cubic Y2O3 (#206), F on the O site (FO), charge 0, spin 1/2, about C1 symmetry, nucleus: Y with 6 O at 2.28 to 2.34 Å, 3.71 Å from the atom with the most spin by HSE06 (remark: hardly checked against measurements for such a metal; this charge is never the stable one; the orbital term is left out, and may be large; the isotropic part lacks core polarization) → ⁸⁹Y principal hyperfine coupling constant (smallest in magnitude) -24.7 MHz, ⁸⁹Y hyperfine A-tensor eigenvalue of second-largest magnitude -24.8 MHz, largest-magnitude principal component of A(⁸⁹Y) -29.0 MHz